DFT results

According to HSE06, Be on C's site in 4H-SiC (P63mc) (4H polytype, charge +1, spin 3/2, on the quasi-cubic site of C, about C3v symmetry, nucleus: Si with 4 C at 1.87 to 1.90 Å, 4.76 Å from the atom with the most spin, mean of 3 alike) (remark: this charge is never the stable one; the isotropic part lacks core polarization) has a Fermi-contact hyperfine coupling a for silicon-29 of -4.95 MHz and a b(²⁹Si) (A∥ = a + 2b) of -1.12 MHz. According to PBEsol on HSE06 geometries, Au on Si's site next to Sb on Si's site in diamond cubic Si (Fd-3m) (charge -1, spin 1/2, about Cs symmetry, nucleus: Si with 4 Si at 2.32 to 2.36 Å, 3.84 Å from the atom with the most spin, mean of 2 alike) (remark: the isotropic part lacks core polarization) has a Fermi-contact hyperfine coupling a for silicon-29 of -18.4 MHz and a b(²⁹Si) (A∥ = a + 2b) of -2.18 MHz.